CuZr4Si in P4/mcc | r2SCAN (remark: metallic, and in good metals electrons carry most of the heat) | bulk over shear modulus 2.97 | longitudinal sound speed 5.10 km/s | transverse sound speed 2.46 km/s | mean sound speed 2.76 km/s | Debye temperature 307 K | minimum lattice thermal conductivity 0.77 W/(m K)